Computed values

Within r2SCAN, Cd2Zn3S2Te3 in R3m is found to have a conduction-band effective mass of 0.13 mₑ.
Within r2SCAN, a slab model of the (100) surface of Sr2NiO3Cl (about 8 Å thick, with V for the outermost Ni) is found to have a computed band gap of 0.28 eV.
Within HSE06, Au2Cu2SnBi in I4mm is found to have a density of states N(E) averaged over approximately E_F ± 0.4 eV of 0.293 states/eV per atom.
The (10-11) surface plane of Au3SnBi3 in R-3 (13.6 Å film) was studied in HSE06, where its work function Φ equals 4.06 eV.